First-principles data

Compound & Symmetry & Theory & Remark & Result \\
\hline
Sr2MnFeO6 & Fm-3m & GGA-PBE & - & magnetic moment per atom 0.70 Bohr magnetons per atom \\
HfZrTiO6 & P3m1 & SCAN & doubtful: it includes the strain energy of another functional's geometry & formation enthalpy -3.58 eV per atom \\
Ga2Al3Sb2As3 & Cm & rSCAN & doubtful: it includes the strain energy of another functional's geometry & formation enthalpy -0.42 eV per atom \\
Pb6SSe2Te3 & C2/m & DFT-LDA & doubtful & hole conductivity effective mass (directional harmonic mean) 0.124 m0 \\